DFT results

reactant-side complex (gas-phase ligand exchange, Mo(CH3)3Cl2 + Al(CH3)3 → Mo(CH3)4Cl + Al(CH3)2Cl), total electron spin 1/2
functional: ωB97X-D3(BJ)
Al-Cl bond distance (bond that forms during the reaction): 2.51 Å
bond order (Mayer) of the Al–Cl bond formed on going from reactants to products: 0.33

post-reaction complex of the ligand exchange Al(C2H5)2Cl + Zn(C2H5)2 → Al(C2H5)3 + Zn(C2H5)Cl in the gas phase, multiplicity: singlet
functional: ωB97X-D3(BJ)
Al-Cl internuclear distance for the bond broken in going from reactants to products: 2.26 Å
Al-Cl Mayer bond order (bond broken by the reaction): 0.69
Zn-C internuclear distance for the bond broken in going from reactants to products: 2.14 Å
Zn-C Mayer bond order (bond broken by the reaction): 0.61
Al-C bond distance (bond that forms during the reaction): 2.14 Å
bond order (Mayer) of the Al–C bond formed on going from reactants to products: 0.47

reactant-side complex (gas-phase ligand exchange, TiHCl3 + AlH3 → TiH2Cl2 + AlH2Cl), multiplicity: singlet
functional: ωB97X-D3(BJ)
Al-Cl bond distance (bond that forms during the reaction): 3.85 Å
bond order (Mayer) of the Al–Cl bond formed on going from reactants to products: 0.00

the product complex of the gas-phase ligand exchange MoCl5 + Al(N(CH3)2)3 → Mo(N(CH3)2)Cl4 + Al(N(CH3)2)2Cl, doublet
functional: ωB97X-D3(BJ)
Al-Cl bond distance (bond that forms during the reaction): 2.13 Å
bond order (Mayer) of the Al–Cl bond formed on going from reactants to products: 1.16

reaction of Al(NH2)2Cl with NH3 to form Al(NH2)3 and HCl in the gas phase
functional: ωB97X-D3(BJ)
R_Al–Cl (reacting bond in reactant 1): 2.10 Å
Mayer bond order of the first reactant's reacting aluminum–chlorine bond: 1.15
net charge on the Al atom in reactant 1 by Hirshfeld partitioning: 0.58 e
length of the hydrogen–nitrogen bond that reacts in the second reactant: 1.01 Å
Mayer's bond order for the reacting hydrogen-nitrogen bond in the second-listed reactant: 1.00

ligand redistribution AlH(CH3)2(g) + SiCl(CH3)3(g) → AlH(CH3)Cl(g) + Si(CH3)4(g)
functional: ωB97X-D3(BJ)
newly formed Al–Cl bond distance in product 1: 2.10 Å
Al–Cl Mayer bond order in the first product (new bond): 1.16
Hirshfeld atomic charge of aluminum in product 1: 0.55 e
d(Si–C) of the new bond in the second product: 1.88 Å
Mayer bond order of the new Si-C bond in the second product: 1.12
Si Hirshfeld charge (product 2): 0.39 e